First-principles data

Ta₃AlC₂ [#194], vanadium replacing Ta (3-fold site), 1 out of 24
functional: r2SCAN+SOC
remark: doubtful: it includes the strain energy of another functional's geometry
ΔE_sub: 0.25 eV